formula; symmetry; case; functional; remark; work function [eV]
InTe; -; lead at the indium position in a sheet, 5.56% Pb; GGA-PBEsol; doubtful: the k-mesh, or the interpolation on it, may be too coarse; 4.50
NbAs₂; C2/m, No. 12; (100) surface, 16.4 Å film; GGA-PBE; -; 4.65
W₂MoSi₆; C222, No. 21; (001) surface, 13.2 Å film; r2SCAN+rVV10; -; 4.29
VGe₂Sb; R3m, No. 160; (11-20) surface, 5.4 Å film; GGA-PBEsol; -; 4.30
AuAg₂; P-3m1, No. 164; (0001) surface, 7.2 Å film; GGA-PBEsol; -; 4.76
Mn₂Co; Fmmm, No. 69; (001) surface, 12.0 Å film; GGA-PBEsol; -; 5.00
Pb5S3Se2; R-3m; (11-20) surface, 6.3 Å film; GGA-PBEsol; -; 4.24
CSi₃; R3m, No. 160; (11-20) surface, 6.6 Å film; GGA-PBEsol; -; 4.81
TiNbGe4; F222; (110) surface, 4.3 Å film; GGA-PBEsol; -; 4.50
ZnGeN₂; R-3m, No. 166; (10-10) surface, 4.3 Å film; r²SCAN; -; 5.00
SrSi₂; -; slab model of the (001) surface, about 8 Å thick, with Pb for the outermost Si; HSE; -; 3.72
Ba₂IrO₄; -; slab model of the (001) surface, about 13 Å thick (on the ordered crystal's own axes), with Pb for the outermost Ba; LDA; -; 4.25